Computed values

PET-OMAD-S (machine-learned potential) run on Cd₂SnSe₂S₂ in P1 finished: arithmetic mean of the Voigt and Reuss shear moduli = 15.17 GPa, isotropic Young's modulus in the Voigt–Reuss–Hill (VRH) scheme = 38.84 GPa, highest phonon frequency at q = 0 for the cell used in the calculation = 323.5 cm-1, mixing energy relative to Cd₂SnSe₄ and Cd₂SnS₄ in the I4̄ structure = 0.880 meV atom⁻¹, Poisson's ratio (Voigt–Reuss–Hill average) = 0.280, isotropic aggregate V_P = 3.117 km/s
PET-OMAD-S (machine-learned potential) run on Ta4Re2MoIr in Pmmm finished: arithmetic mean of the Voigt and Reuss shear moduli = 109.1 GPa, isotropic Young's modulus in the Voigt–Reuss–Hill (VRH) scheme = 287.4 GPa, highest phonon frequency at q = 0 for the cell used in the calculation = 247.2 cm-1, Poisson's ratio (Voigt–Reuss–Hill average) = 0.318, isotropic aggregate V_P = 4.770 km/s, aggregate shear-wave velocity V_S = 2.465 km/s
MACE-MPA-0 (machine-learned potential) run on BaCoSi in P4/nmm finished: arithmetic mean of the Voigt and Reuss shear moduli = 16.44 GPa, isotropic Young's modulus in the Voigt–Reuss–Hill (VRH) scheme = 41.23 GPa, elastic stiffness c11 = 78.51 GPa, elastic stiffness c12 = 0.98 GPa, elastic stiffness c13 = 16.44 GPa, elastic stiffness c33 = 35.47 GPa
PET-OMat-S (machine-learned potential) run on TaNbCr₂Mo₈ in C2/m finished: arithmetic mean of the Voigt and Reuss shear moduli = 95.96 GPa, isotropic Young's modulus in the Voigt–Reuss–Hill (VRH) scheme = 253.0 GPa, highest phonon frequency at q = 0 for the cell used in the calculation = 276.4 cm-1, mixing energy relative to NbCrMo₄ and TaCrMo₄ in the Cmmm structure = 0.041 meV atom⁻¹, Poisson's ratio (Voigt–Reuss–Hill average) = 0.318, isotropic aggregate V_P = 5.935 km/s
PET-MAD-S 1.6 (machine-learned potential) run on Ca₄Zn₃Cu₃Al₂ in Pm finished: arithmetic mean of the Voigt and Reuss shear moduli = 33.65 GPa, isotropic Young's modulus in the Voigt–Reuss–Hill (VRH) scheme = 84.15 GPa, highest phonon frequency at q = 0 for the cell used in the calculation = 258.7 cm-1, mixing energy relative to Ca₂Zn₃Al and Ca₂Cu₃Al in the P63/mmc structure = -3.311 meV atom⁻¹, Poisson's ratio (Voigt–Reuss–Hill average) = 0.250, isotropic aggregate V_P = 4.794 km/s
MACE-MPA-0 (machine-learned potential) run on L12 PtAu₃ in Pm3̄m finished: arithmetic mean of the Voigt and Reuss shear moduli = 31.78 GPa, isotropic Young's modulus in the Voigt–Reuss–Hill (VRH) scheme = 89.38 GPa, mixing energy relative to Pt and Au in the Fm3̄m structure = 32.22 meV atom⁻¹, Poisson's ratio (Voigt–Reuss–Hill average) = 0.406, isotropic aggregate V_P = 3.278 km/s, aggregate shear-wave velocity V_S = 1.302 km/s
MACE-MPA-0 (machine-learned potential) run on Ti3VS8 in Immm (remark: doubtful: the cell is unstable against strain in DFT) finished: arithmetic mean of the Voigt and Reuss shear moduli = 23.35 GPa, isotropic Young's modulus in the Voigt–Reuss–Hill (VRH) scheme = 63.53 GPa, Poisson's ratio (Voigt–Reuss–Hill average) = 0.360, isotropic aggregate V_P = 5.715 km/s, aggregate shear-wave velocity V_S = 2.669 km/s, Debye temperature from elastic constants = 335.0 K
DFT-PBEsol run on SrZn₂F₆ in C2/m finished: arithmetic mean of the Voigt and Reuss shear moduli = 22.58 GPa, isotropic Young's modulus in the Voigt–Reuss–Hill (VRH) scheme = 60.40 GPa, Poisson's ratio (Voigt–Reuss–Hill average) = 0.338, isotropic aggregate V_P = 4.686 km/s, aggregate shear-wave velocity V_S = 2.320 km/s
MACE-MPA-0 (machine-learned potential) run on Ru6TaMo5Ni4 in Fmm2 finished: arithmetic mean of the Voigt and Reuss shear moduli = 94.05 GPa, isotropic Young's modulus in the Voigt–Reuss–Hill (VRH) scheme = 252.4 GPa, highest phonon frequency at q = 0 for the cell used in the calculation = 215.2 cm-1, mixing energy relative to Ru₃Mo₃Ni₂ and Ru₃Ta₃Ni₂ in the P4mm structure = -5.772 meV atom⁻¹, Poisson's ratio (Voigt–Reuss–Hill average) = 0.342, isotropic aggregate V_P = 5.916 km/s
MACE-MPA-0 (machine-learned potential) run on RbKLiAs in P2₁/m finished: arithmetic mean of the Voigt and Reuss shear moduli = 6.80 GPa, isotropic Young's modulus in the Voigt–Reuss–Hill (VRH) scheme = 17.76 GPa, Poisson's ratio (Voigt–Reuss–Hill average) = 0.305, isotropic aggregate V_P = 3.043 km/s, aggregate shear-wave velocity V_S = 1.612 km/s, Debye temperature from elastic constants = 167.7 K
optPBE-vdW run on CuAgGa₄As₂Te₄ in C222 finished: arithmetic mean of the Voigt and Reuss shear moduli = 21.37 GPa, isotropic Young's modulus in the Voigt–Reuss–Hill (VRH) scheme = 55.61 GPa, highest phonon frequency at q = 0 for the cell used in the calculation = 231.3 cm-1, Poisson's ratio (Voigt–Reuss–Hill average) = 0.301, isotropic aggregate V_P = 3.714 km/s, aggregate shear-wave velocity V_S = 1.982 km/s
SevenNet-0 (machine-learned potential) run on Lu₃ScNi₂Ga₂ in I4mm finished: arithmetic mean of the Voigt and Reuss shear moduli = 20.73 GPa, isotropic Young's modulus in the Voigt–Reuss–Hill (VRH) scheme = 56.70 GPa, highest phonon frequency at q = 0 for the cell used in the calculation = 163.2 cm-1, mixing energy relative to Sc₂NiGa and Lu₂NiGa in the P4/mmm structure = 4.307 meV atom⁻¹, Poisson's ratio (Voigt–Reuss–Hill average) = 0.368, isotropic aggregate V_P = 3.313 km/s
PET-MAD-S 1.6 (machine-learned potential) run on LaPdGeN in P4/nmm finished: arithmetic mean of the Voigt and Reuss shear moduli = 46.61 GPa, isotropic Young's modulus in the Voigt–Reuss–Hill (VRH) scheme = 123.3 GPa, elastic stiffness c11 = 144.4 GPa, elastic stiffness c12 = 88.55 GPa, elastic stiffness c13 = 95.67 GPa, elastic stiffness c33 = 217.8 GPa
Stillinger-Weber (force field) run on Cd₃HgS₂SeTe in Amm2 finished: arithmetic mean of the Voigt and Reuss shear moduli = 27.51 GPa, isotropic Young's modulus in the Voigt–Reuss–Hill (VRH) scheme = 70.54 GPa, highest phonon frequency at q = 0 for the cell used in the calculation = 357.6 cm-1, mixing energy relative to Cd₄S₂SeTe and Hg₄S₂SeTe in the Amm2 structure = 10.77 meV atom⁻¹, Poisson's ratio (Voigt–Reuss–Hill average) = 0.282, isotropic aggregate V_P = 3.871 km/s
PET-OMAD-S (machine-learned potential) run on Li₂Mg₂BiAs in P4̄m2 finished: arithmetic mean of the Voigt and Reuss shear moduli = 27.17 GPa, isotropic Young's modulus in the Voigt–Reuss–Hill (VRH) scheme = 65.76 GPa, mixing energy relative to LiMgAs and LiMgBi in the F4̄3m structure = 25.53 meV atom⁻¹, Poisson's ratio (Voigt–Reuss–Hill average) = 0.210, isotropic aggregate V_P = 4.157 km/s, aggregate shear-wave velocity V_S = 2.519 km/s
Stillinger-Weber (force field) run on CdHg₃S₂TeSe in Amm2 finished: arithmetic mean of the Voigt and Reuss shear moduli = 21.53 GPa, isotropic Young's modulus in the Voigt–Reuss–Hill (VRH) scheme = 57.14 GPa, highest phonon frequency at q = 0 for the cell used in the calculation = 342.9 cm-1, mixing energy relative to CdHg₃S₂Te₂ and CdHg₃S₂Se₂ in the Amm2 structure = 17.26 meV atom⁻¹, Poisson's ratio (Voigt–Reuss–Hill average) = 0.327, isotropic aggregate V_P = 3.374 km/s